* (001)-oriented MgCuAl₂ surface (#63), d_slab = 14.2 Å: r2SCAN meta-GGA work function 4.33 eV
* GeSi₅C₅Sn (#156): GFN1-xTB (tight binding) density of states within about 0.4 eV of the Fermi level 0.076 states/eV per atom, shear modulus (Hill average) 87.67 GPa, Young's modulus (Hill average) 222.4 GPa, elastic constant C11 290.5 GPa, elastic constant C12 77.42 GPa, elastic constant C13 93.25 GPa
* Si₃H, Al(Si) defect (site 2 of 3) in a sheet, substitution level 1/24: GGA-PBEsol substitution energy 1.06 eV
* Na₂Li₄CdCl₈ (#139), Cd(Na)⁰ defect, 30-atom supercell, referenced to the pure elements: PBE+D3 (remark: doubtful: it includes the strain energy of another functional's geometry) formation energy 3.74 eV